{"compound": "BaRh₂Si₂", "space_group": "I4/mmm", "method": "DFT-r2SCAN", "average volume per atom [Å^3/atom]": 20.6}